Simulation summary

According to r2SCAN, the (110) surface plane of PtRh4RuNb2 (I4/mmm) has a surface energy of 2.77 J/m2. According to r2SCAN, the (001) surface plane of Cr2BiO5 (P212121) has a surface energy of 1.05 J/m2. At the r2SCAN level, the (103) surface plane of Mg4CN4 (Pnma) (remark: perhaps lowered by a distortion) shows a surface energy of 1.33 J/m2. According to r2SCAN+rVV10, the (013) surface plane of aluminium thiophosphate (AlPS4) (I222) has a surface energy of 0.13 J/m2. According to r2SCAN, the (110) surface of V2PdAu2 (Immm) has a surface energy of 1.33 J/m2. Experiment gives TiO2 (rutile, P42/mnm) a mean surface energy of 2.2 J/m² (calorimetry). According to r2SCAN, the (111) surface plane of titanium(IV) oxide-II has a surface energy of 1.05 J/m2. According to r2SCAN, the (01-12) surface of Th2N2Se (P-3m1) has a surface energy of 1.02 J/m2. According to r2SCAN, the (131) surface plane of Cu3BaO4 (Cmmm) has a surface energy of 0.85 J/m2. At the r2SCAN level, the (20-21) surface plane of ReZrSi (P-62m) shows a surface energy of 2.74 J/m2. According to r2SCAN, the (01-13) surface plane of AlGaMn6Nb2Hf2 (P3m1) has a surface energy of 2.22 J/m2. At the r2SCAN level, the (10-11) surface plane of CuIr7Th4 (R-3m) (remark: perhaps lowered by a distortion) shows a surface energy of 1.80 J/m2. At the r2SCAN+rVV10 level, the (010) surface plane of Sn2Na2Se3 (C2/c) shows a surface energy of 0.33 J/m2. At the r2SCAN+rVV10 level, the (10-17) surface of La2Th3 (R-3m) shows a surface energy of 1.11 J/m2. According to r2SCAN, the (11-20) surface plane of bismuth uranate (Bi2UO6) (P-3m1) has a surface energy of 0.61 J/m2. According to r2SCAN, the (001) surface plane of Sn5OsRu8ReTa3Lu2 (I-4m2) has a surface energy of 2.12 J/m2. At the PBEsol level, the (11-23) surface of MnFeB (P63mc) (no spin) shows a surface energy of 3.53 J/m2. At the r2SCAN level, the (001) surface plane of SnInV4Nb2 (Pmmn) shows a surface energy of 1.50 J/m2. According to r2SCAN, the (001) surface plane of GaPtIr2Mn4 (Imm2) has a surface energy of 1.69 J/m2. According to r2SCAN, the (01-12) surface of CaMnBeP2 (P-3m1) has a surface energy of 0.58 J/m2. At the r2SCAN+rVV10 level, the (1-11) surface of AlSi5B23 (P1) (remark: may be polar) shows a surface energy of 2.27 J/m2. In the lab, Au (fcc, Fm-3m) shows a mean surface energy of 1.4 J/m² (solid surface tension). At the r2SCAN level, the (111) surface plane of gold (Au) (Fm-3m) shows a surface energy of 0.87 J/m2. At the r2SCAN level, the (11-21) surface plane of LuNdCa2Li2F12 (P3) shows a surface energy of 0.76 J/m2. According to r2SCAN, the (111) surface plane of Fe4LiN4 (P-43m) has a surface energy of 0.75 J/m2. According to r2SCAN, the (110) surface of LiCaCuGeSe4 (I-4) has a surface energy of 0.55 J/m2. At the r2SCAN+rVV10 level, the (0001) surface plane of CdI2-type stannic selenide shows a surface energy of 0.14 J/m2. At the r2SCAN level, the (0001) surface plane of CrBa3S5 (P63/mcm) (remark: perhaps lowered by a distortion) shows a surface energy of 0.51 J/m2. According to r2SCAN, the (110) surface plane of RhV4 (C2/m) has a surface energy of 2.93 J/m2. According to r2SCAN, the (10-10) surface plane of Y3BO3N2 (P-6m2) (remark: may be polar) has a surface energy of 1.14 J/m2. At the r2SCAN level, the (102) surface plane of RhBa2O5 (Pnma) shows a surface energy of 0.66 J/m2. According to r2SCAN, the (100) surface plane of Ga2MnCu3Se6 (Fdd2) has a surface energy of 0.45 J/m2. According to r2SCAN, the (151) surface of Th2Mn2In (Cmmm) (remark: perhaps lowered by a distortion) has a surface energy of 1.17 J/m2. According to r2SCAN, the (211) surface plane of CdK4AsP (I4mm) (remark: may be polar) has a surface energy of 0.25 J/m2.